Simulation summary

compound & case & functional & remark & net Ni growth per cycle (100 °C) [atoms/nm²] \\
\hline
Ni(CH$_{2}$CHCH$_{2}$)$_{2}$/H$_{2}$ thermal ALD process for Ni on Ni(111) & doses: 10 Pa for 2 s then 100 Pa for 10 s, with 5 s purges & a mean-field microkinetic model on r2SCAN+rVV10//rev-vdW-DF2 (worse than guessing on published processes) & this model missed its lab check; the model has no sink for the precursor's carbon, so any that stays limits growth; no growth of Ni, with solid C favoured; that may be false, as this functional puts deposition too far uphill & 0.12 \\